DFT results

Li2MgTiCu2Ga2 (P-4m2) / DFT-PBEsol / V/N: 13.5 A^3/atom
CuAlTe4 (P21/c), no spin / r2SCAN+rVV10 / V/N: 30.1 A^3/atom